First-principles data

Calculations on CsCaAs (space group No. 129) with GGA-PBEsol yield a bulk modulus of 22 GPa.

Calculations on Ba<sub>2</sub>TiSnSe<sub>6</sub> (space group No. 225) with MACE-MPA-0 (machine-learned potential) yield a bulk modulus of 40 GPa.

With PET-OMat-S (machine-learned potential), we obtain for HfNb<sub>2</sub>MoO<sub>6</sub> (space group No. 146) (remark: doubtful: it relaxed to a cell whose proportions differ from the given one's by over 8%) a bulk modulus of 177 GPa.

Calculations on BaSr<sub>2</sub>SnO (space group No. 123) with DFT-LDA yield a bulk modulus of 51 GPa.

With SevenNet-0 (machine-learned potential), we obtain for Ca<sub>2</sub>AgGa (space group No. 225) a bulk modulus of 39 GPa.

Calculations on Zn<sub>4</sub>Se<sub>3</sub>Te (space group No. 160) with PET-OMat-S (machine-learned potential) yield a bulk modulus of 51 GPa.

With MACE-MPA-0+D3(BJ) (machine-learned potential), we obtain for NaLa<sub>2</sub>TaS<sub>4</sub>O<sub>2</sub> (space group No. 1) (remark: doubtful) a bulk modulus of 55 GPa.

With GGA-PBEsol, we obtain for KLiHgSe<sub>2</sub> (space group No. 119) a bulk modulus of 25 GPa.